DFT results

Q: What does r2SCAN+rVV10 give for a c-ZrO2 (111) slab in vacuum (Fm-3m, 5 cation layers) (45 Å² surface cell, 2 H2O added to each of the top and bottom faces) (remark: not checked against measurements; the film left that phase as it relaxed, and what it became depends on the search)?
A: The excess energy per surface area (mean of both faces, relative to the crystal and free H2O at 0 K) is 0.146 J/m² and the energy relative to the bulk monoclinic (P21/c) phase and free H2O at 0 K is 178.8 meV per cation.

Q: What does r2SCAN on r2SCAN+rVV10 geometries give for a substrate-free HfO2 film with a thickness of 5 cation layers, cut parallel to the (111) plane of the polar Pca21 crystal (polar c axis, 1 × (3 O → 2 N) per 45 Å² cell on each surface) (remark: not checked against measurements; includes the effect of the field from its faces' net charge)?
A: The excess energy per surface area (mean of both faces, relative to the crystal and free NH3 and H2O at 0 K) is 3.417 J/m², the energy relative to the bulk monoclinic (P21/c) phase and free NH3 and H2O at 0 K is 1019.6 meV per cation and the energy change from the bare film (per 3 O replaced by 2 N, taking up NH3 and giving off H2O, negative if favorable) is 5.369 eV.

Q: What does one-shot HSE06 on r2SCAN+rVV10 orbitals and geometries give for a substrate-free Hf0.5Zr0.5O2 film with a thickness of 8 cation layers, cut parallel to the (011) plane of the polar Pca21 crystal (polar axis c, Hf and Zr in alternate planes, with 2 × (F⁻ added on the positive face and O replaced by F on the negative face) per 37 Å² cell, faces named by its polarization as cut) (remark: not checked against measurements; the film left that phase as it relaxed, and what it became depends on the search)?
A: The excess energy per surface area (mean of both faces, relative to the crystal and free HF and H2O at 0 K) is 0.642 J/m² and the energy relative to the bulk monoclinic (P21/c) phase and free HF and H2O at 0 K is 253.9 meV per cation.